With HISS, we obtain for a V_O with two trapped H atoms in a-InGaZnO4 quenched at 3 K/ps (EF = E_CBM, μ referenced to ½O2 and ½H2) (remark: a learned potential made the glass; not checked against measurements) a SD of E_form over sites (charge state +2) of 0.49 eV and a SD of E_form over sites (charge state 0) of 0.58 eV.